At the RPBE//rev-vdW-DF2 level, the bond scission of adsorbed CH3F that gives CH3* and F* on rhodium (100) (remark: not checked against measurements) shows a surface reaction energy ΔE, each adsorbate in its own cell of -0.39 eV.
According to r2SCAN, an O atom (bonded to 1 In and 3 Zn; 3.94 Å from the defect) at an O vacancy holding two H (charge +2; as one H on metal and a hydroxyl; the missing O was bonded to 4 In; nearest metals In at 2.1 Å, In at 2.3 Å, In at 2.3 Å, In at 2.6 Å and Ga at 3.5 Å) in amorphous multicomponent oxide with In, Ga and Zn cations in a mole ratio of 3:1:2 (remark: such values missed their lab check; a learned potential made the glass) has an oxygen-17 quadrupolar coupling C_Q of 1.02 MHz and an electric field gradient asymmetry parameter of 0.74.